Calculated properties

Crystal, Symmetry, System, Method, Remark, Result
titanium diboride, #191, "Os impurity, chemical potentials bounded by the elemental phases or spontaneous vacancy formation, competing compounds not considered", RPBE on r2SCAN geometries, the same calculation in r2SCAN missed its lab check; may not be converged with the cell's size; this route is in doubt, "Q (V_Ti mechanism, equilibrium, Ti-rich, from the most stable site) 9.68 eV; equilibrium activation energy Q for diffusion via Ti vacancies in the B-rich limit, measured from its lowest-energy site 6.57 eV"
dissociation of adsorbed HCOOH into adsorbed COOH and H on Rh(100), -, -, r2SCAN+rVV10//rev-vdW-DF2, not checked against measurements, ΔE_rxn (species adsorbed separately) -1.00 eV